First-principles data

GGA-PBEsol gives VGa (Cmcm, orthorhombic) (-1.5% biaxial strain parallel to (001)) (remark: without LO-TO splitting) a highest-frequency Γ mode without LO–TO splitting of 328 cm⁻¹.

r²SCAN gives MnGa (Cmcm, orthorhombic) (shear strain of +1.2% between the [100] and [010] directions) (remark: without LO-TO splitting) a highest-frequency Γ mode without LO–TO splitting of 258 cm⁻¹.